Relaxed structures from a DFT study of Cr on Al's site in InAlP2 (P-4m2)

They can include metastable forms and reference structures, such as a clean host or a free molecule. Learned potentials proposed many of the starting structures, and made any amorphous part.

A periodic cell (Al11CrIn12P24, charge +2, net moment 1 μB), relaxed in DD-RSH-CAM:
48
Lattice="-4.0164 -8.0328 -5.6938 4.0164 -8.0328 5.6938 -8.0328 4.0164 5.6938" pbc="T T T"
Al -6.031 -6.023 -2.833
Cr -2.015 -6.029 -2.741
P -2.027 -8.125 -1.564
P -6.028 -8.037 -1.56
P -2.022 -3.931 -1.57
P -2.009 -12.081 -1.54
P -6.03 -4.005 -1.548
In -4.041 -8.037 0.003
In -12.036 -4.023 -0.002
In -8.046 -4.022 -0.03
In -4.033 -4.012 0.006
P -4.006 -6.025 1.548
P -0.014 -6.028 1.541
P 0.035 -14.05 1.611
P -4.006 -10.05 1.558
P -0.003 -10.037 1.553
P -8.026 -6.025 1.563
P -8.072 -1.999 1.615
P -4.018 -2 1.562
P -0.011 -2.012 1.557
Al -6.018 -10.033 2.829
Al -2.006 -10.036 2.843
Al -10.049 -6.095 2.818
Al -6.005 -6.028 2.841
Al -2.009 -6.028 2.846
Al 1.989 -6.027 2.832
Al -2.013 -2.015 2.845
Al -6.009 -2.009 2.862
P -6.028 -12.031 4.13
P -6.029 -8.038 4.131
P -2 -8.04 4.146
P -6.024 -4.024 4.128
P -1.998 -4.02 4.133
P -6.024 0.007 4.128
P 2.011 -8.002 4.156
In -8.022 -8.023 5.686
In -4.022 -8.012 5.656
In 0 -8.027 5.7
In -8.029 -4.014 5.674
In -4.008 -4.008 5.654
In -0.005 -4.02 5.693
In -8.03 -0.002 5.678
In -4.017 -0.006 5.663
P -4.005 -6.016 7.258
P 0.011 -6.02 7.257
P -4.024 -2.01 7.254
Al -6.028 -5.956 8.516
Al -1.988 -6.017 8.544

A periodic cell (Al11CrIn12P24, charge +3, net moment 2 μB), relaxed in DD-RSH-CAM:
48
Lattice="-4.0164 -8.0328 -5.6938 4.0164 -8.0328 5.6938 -8.0328 4.0164 5.6938" pbc="T T T"
Al -6.022 -6.02 -2.821
Cr -2.013 -6.035 -2.724
P -2.012 -8.141 -1.576
P -6.03 -8.041 -1.561
P -2.009 -3.926 -1.587
P -1.994 -12.088 -1.54
P -6.033 -4 -1.548
In -4.027 -8.039 -0.037
In -12.034 -4.016 -0.005
In -8.049 -4.015 -0.025
In -4.019 -4.017 -0.036
P -0.001 -6.028 1.544
P 0.045 -14.045 1.638
P -0.004 -10.05 1.561
P -4.016 -10.046 1.575
P -8.027 -6.016 1.562
P -4.01 -6.029 1.565
P -8.082 -1.993 1.63
P -4.022 -2.006 1.572
P -0.013 -2.001 1.56
Al -6.038 -10.035 2.846
Al -2 -10.035 2.845
Al -10.048 -6.109 2.811
Al -1.992 -6.028 2.839
Al -2.005 -2.016 2.845
Al -6.023 -6.021 2.852
Al -6.024 -2.006 2.874
P -6.028 -12.034 4.134
P -6.027 -8.034 4.127
P -2.014 -8.035 4.143
P -6.035 -4.019 4.133
P -2.01 -4.024 4.133
P -6.032 0.005 4.136
P 2.02 -8.001 4.158
In -8.014 -8.025 5.679
In -4.028 -8.014 5.658
In -0.003 -8.027 5.661
In -8.034 -4.018 5.678
In -4.016 -4.011 5.658
In -0.002 -4.016 5.651
In -8.037 0.001 5.679
In -4.021 0 5.668
P -4.021 -2.009 7.248
P -4.001 -6.022 7.259
P 0.01 -6.016 7.272
Al -6.023 -5.949 8.509
Al -6.032 -2.014 8.522
Al -2.002 -6.02 8.56

A periodic cell (Al11CrIn12P24, charge -3, net moment 4 μB), relaxed in DD-RSH-CAM with forces of up to 0.13 eV/Å left:
48
Lattice="-4.0164 -8.0328 -5.6938 4.0164 -8.0328 5.6938 -8.0328 4.0164 5.6938" pbc="T T T"
Al -6.05 -6.029 -2.896
Al -2.006 -10.048 -2.808
P -2.029 -12.073 -1.573
P -6.017 -4.039 -1.58
P -2.005 -8.102 -1.534
P -6.022 -8.018 -1.548
P -2.006 -3.946 -1.54
In -0.039 -16.025 0.015
In -0.035 -12.088 0.011
In -3.974 -8.056 -0.008
In -0.038 -8.069 -0.01
In -8.023 -8.022 0.008
In -7.987 -3.979 0.016
In -3.984 -3.983 -0.022
In -0.043 -3.969 -0.012
P -0.079 -14.057 1.533
P -4.022 -6.017 1.535
P -0.009 -6.016 1.518
P -7.941 -2.01 1.541
P -4.032 -10.051 1.578
P 0.009 -10.059 1.559
P -8.028 -6.021 1.563
P -3.981 -1.993 1.568
P 0.02 -1.986 1.567
Al -2 -10.058 2.843
Al -2.007 -6.02 2.816
Al 1.985 -6.023 2.819
Cr -10.036 -2.009 2.833
Al -5.993 -2.002 2.826
Al -6.025 -10.05 2.882
Al 1.995 -10.031 2.883
Al -6.015 -6.027 2.854
Al -1.98 -1.989 2.856
P -2.005 -8.023 4.099
P 1.989 -8.006 4.118
P -6.019 -4.014 4.144
P -2.011 -4.016 4.127
P -6.028 -12.053 4.172
P -6.022 -8.032 4.16
P -6.023 0 4.154
In -3.98 -8.076 5.709
In -0.013 -8.035 5.684
In -4.013 -4.026 5.697
In -0.005 -4.014 5.697
P -0.056 -6.026 7.242
P -4.029 -6.028 7.25
P -4.009 -2.01 7.253
Al -2.036 -6.022 8.564
